Simulation summary

rVV10 predicts that LuAuSTe (R3̄m) has a bulk modulus of 45 GPa.
PET-MAD-S 1.6 (machine-learned potential) predicts that ZrCuGaAl (Pmmm) has a bulk modulus of 106 GPa.
PET-OMat-S (machine-learned potential) gives La3CuN (P4/mmm) a bulk modulus of 58 GPa.
DFT-HSE06 gives Zr₄NiCu (P4/mmm) a bulk modulus of 117 GPa.